DFT results

one additional H atom incorporated in an amorphous Ru$_{72}$B$_{28}$ matrix, averaged over cells, 50% occupancy of the most stable site in equilibrium with ideal H$_{2}$ gas / RPBE on rescaled r²SCAN geometries (remark: the same calculation in r2SCAN missed its lab check on diffusion barriers; a learned potential made the glass) / decimal logarithm of the gas-phase pressure in bar at 25 °C: 11.1 / decimal logarithm of the gas-phase pressure in bar at 100 °C: 10.2 / decimal logarithm of the gas-phase pressure in bar at 400 °C: 8.5